Simulation summary

| compound | symmetry | method | remark | energy of mixing from PtCu3 and NiCu3 in the Pm-3m structure [meV/atom] |
|---|---|---|---|---|
| Cu12PtNi3 | Im-3m | DFT (LDA) | doubtful: it includes the strain energy of another functional's geometry | 10.00 |